DFT results

NaPu₂F₆ (I4/mmm)
functional: r2SCAN+U
avg. Bader charge (Na): 0.92 e
avg. Bader charge (Pu): 2.03 e
avg. Bader charge (F): -0.83 e

Tl₃YBi₂Te₆ (C2/m)
functional: r2SCAN+rVV10
avg. Bader charge (Tl): 0.47 e
avg. Bader charge (Y): 1.85 e
avg. Bader charge (Bi): 0.85 e
avg. Bader charge (Te): -0.82 e

BiB₄O₆(OH)₃ (P1̄)
functional: r2SCAN+rVV10
avg. Bader charge (Bi): 2.09 e
avg. Bader charge (H): 0.65 e
avg. Bader charge (B): 2.43 e
avg. Bader charge (O): -1.53 e

Na₂MnGe₂S₆ (Cc)
functional: r2SCAN
avg. Bader charge (Na): 0.88 e
avg. Bader charge (Mn): 1.22 e
avg. Bader charge (Ge): 1.43 e
avg. Bader charge (S): -0.97 e

ZrCu₂Cd (Fm3̄m)
functional: r2SCAN
avg. Bader charge (Zr): 1.49 e
avg. Bader charge (Cu): -0.64 e
avg. Bader charge (Cd): -0.21 e

Sr₂NiIr₃Ge₄ (P4̄m2)
functional: r2SCAN
avg. Bader charge (Sr): 1.40 e
avg. Bader charge (Ni): -0.11 e
avg. Bader charge (Ir): -1.16 e
avg. Bader charge (Ge): 0.19 e

η-carbide-type Zr₃Zn₃O
functional: r2SCAN
avg. Bader charge (Zr): 1.17 e
avg. Bader charge (Zn): -0.66 e
avg. Bader charge (O): -1.51 e

CaCoGe₃ (I4mm)
functional: r2SCAN
avg. Bader charge (Ca): 1.39 e
avg. Bader charge (Co): -0.47 e
avg. Bader charge (Ge): -0.31 e

Ti2AgN (R-3m)
functional: r2SCAN
avg. Bader charge (Ti): 1.43 e
avg. Bader charge (Ag): -0.92 e
avg. Bader charge (N): -1.94 e

CsRbHfF₆ (P3̄1c)
functional: r2SCAN
avg. Bader charge (Cs): 0.95 e
avg. Bader charge (Rb): 0.93 e
avg. Bader charge (Hf): 2.89 e
avg. Bader charge (F): -0.79 e

K₂NbO₃F (I4mm)
functional: r2SCAN
avg. Bader charge (K): 0.86 e
avg. Bader charge (Nb): 2.84 e
avg. Bader charge (O): -1.24 e
avg. Bader charge (F): -0.85 e

Ca6Ir5Al7 (P63/mcm)
functional: r2SCAN
avg. Bader charge (Ca): 1.31 e
avg. Bader charge (Ir): -3.27 e
avg. Bader charge (Al): 1.21 e